DFT results

Compound & Case & Theory & Effective coordination number of Ga & Mean bond length of Ga [Å] & Effective coordination number of Ge & Mean bond length of Ge [Å] & Effective coordination number of Be & Mean bond length of Be [Å] \\
\hline
cubic rocksalt (B1) GaN with beryllium and germanium substituting 16.7% and 16.7% of the cations, respectively & stress-free, one quasi-random Ga32Be8Ge8N48 cell & r²SCAN+rVV10 & 5.6 & 2.086 & 5.8 & 2.020 & 3.0 & 1.705 \\